Within r2SCAN+rVV10 with HSE06 band edges, F-43m BN(110) on P63mc MgTe(11-20) is found to have a valence offset (film less substrate) of -2.10 eV and a conduction offset (film less substrate) of 0.583 eV.